Simulation summary

SrZnGa (Imm2)
functional: HISS
theoretical E_gap: 0.00 eV